Calculated properties

KAuS2 in Cmcm; DD-r²SCANH; calculated direct gap Eg,dir: 2.936 eV